Task: estimate the HSE result for a N–Ti defect pair (N(O)–Ti(Hf)) in monoclinic hafnium oxide (charge 0, spin 1/2, on the O site with 3 Hf at a mean 2.08 Å, about C1 symmetry, nucleus: Hf with 6 O at 2.02 to 2.27 Å and 1 N at 2.22 Å, 2.22 Å from the atom with the most spin) (remark: hardly checked against measurements for such a metal; this charge is never the stable one; the isotropic part lacks core polarization).
Answer: isotropic hyperfine coupling constant of ¹⁷⁷Hf -16.2 MHz and axial part (A∥ − A_iso)/2 of the ¹⁷⁷Hf hyperfine tensor -0.55 MHz

Task: estimate the HSE result for V_O with 2 added F near the a-HfO2/a-SiO2 interface (0.8 Å into the a-SiO2 from interface 1) (remark: one site in one model; shallow levels aren't counted).
Answer: stable charge state q for any EF in the a-HfO2 gap 0.00 e